{"formula": "ZrPdPt2", "sg": "P4/mmm", "xc": "r²SCAN", "CIE 1976 lightness": 83, "CIELAB red-green coordinate a*": 1, "b* coordinate in CIELAB colour space": -1, "colour coordinate C* (CIELAB)": 1}
{"formula": "CaPdAu6", "sg": "P4/mmm", "xc": "r²SCAN", "CIE 1976 lightness": 79, "CIELAB red-green coordinate a*": 4, "b* coordinate in CIELAB colour space": 4, "colour coordinate C* (CIELAB)": 6}
{"formula": "VPtGa", "sg": "Cmmm, orthorhombic", "xc": "r²SCAN", "CIE 1976 lightness": 76, "CIELAB red-green coordinate a*": -1, "b* coordinate in CIELAB colour space": 0.00, "colour coordinate C* (CIELAB)": 1}
{"formula": "Sr2Au2Bi3", "sg": "C2/m, monoclinic", "xc": "r²SCAN+rVV10", "CIE 1976 lightness": 79, "CIELAB red-green coordinate a*": 1, "b* coordinate in CIELAB colour space": 3, "colour coordinate C* (CIELAB)": 3}
{"formula": "LaHfZrN3", "sg": "P21/m, monoclinic", "xc": "r²SCAN", "CIE 1976 lightness": 59, "CIELAB red-green coordinate a*": 0.00, "b* coordinate in CIELAB colour space": -1, "colour coordinate C* (CIELAB)": 1}
{"formula": "Pd8GaTe2", "sg": "Immm, orthorhombic", "xc": "r²SCAN", "CIE 1976 lightness": 81, "CIELAB red-green coordinate a*": -1, "b* coordinate in CIELAB colour space": 8, "colour coordinate C* (CIELAB)": 8}
{"formula": "Sc4Rh7Si6", "sg": "Im-3m, cubic", "xc": "r²SCAN", "CIE 1976 lightness": 77, "CIELAB red-green coordinate a*": 2, "b* coordinate in CIELAB colour space": -1, "colour coordinate C* (CIELAB)": 2}
{"formula": "Ba2PtSn3", "sg": "Fmmm", "xc": "r²SCAN", "CIE 1976 lightness": 71, "CIELAB red-green coordinate a*": -3, "b* coordinate in CIELAB colour space": 4, "colour coordinate C* (CIELAB)": 5}